## tetragonal GeO2, nearest-neighbor Si_Ge–Vac_Ge pair, charge -3, spin 1/2, about C1 symmetry, nucleus: Ge with 6 O at 1.85 to 1.96 Å, 3.66 Å from the atom with the most spin
DD-PBE0 on HSE06 geometries results
germanium-73 quadrupole coupling constant (QCC): -25.5 MHz
Voronoi spin population of the atom: -0.001 electrons